First-principles data

formula	space group	functional	dE_g/dP [meV/GPa]	calculated volumetric deformation potential of the energy gap [eV]	calculated volume deformation potential of the minimum direct band gap [eV]	bulk modulus B [GPa]
Ca₂O₈Zr₃	C2/m	r²SCAN	2.4	-0.28	-0.31	118
TiGeO3	R-3	r²SCAN+U+rVV10	-76.1	2.09	1.79	27.5